MgHf4Nb6Sn4C8(001) slab (space group P2/m, #10) by r²SCAN => surface energy 0.74 J/m2
Ba8Ca3HgSe4O24 (space group Pm-3m), (311) surface by r²SCAN => surface energy 1.03 J/m2
CdZn2Sn3N6 (space group I-42d), (114) surface by r2SCAN+rVV10 (remark: may be polar) => surface energy 1.90 J/m2
IrPt6Ge(110) slab (space group Fm-3m, #225) by r²SCAN => surface energy 1.69 J/m2
Hf6(CN2)C2N3(01-15) slab (space group P-3m1, #164) by r²SCAN => surface energy 1.53 J/m2
Ir2Ga(100) slab (space group Pm, #6) by r²SCAN => surface energy 1.92 J/m2
CaSnS2(0001) slab (space group R-3m, #166) by r2SCAN+rVV10 => surface energy 0.29 J/m2
Ba3NF3(10-1) slab (space group P21/m, #11) by r²SCAN => surface energy 0.25 J/m2
RbCuSi2(100) slab (space group Fd-3m, #227) by r²SCAN => surface energy 0.42 J/m2
CuAl2PN4(210) slab (space group Pnma, #62) by r²SCAN => surface energy 1.75 J/m2
As4S3(100) slab (space group Pnma, #62) by r2SCAN+rVV10 => surface energy 0.18 J/m2
KCu9 (space group P-3), (0001) surface by r2SCAN+rVV10 => surface energy 0.21 J/m2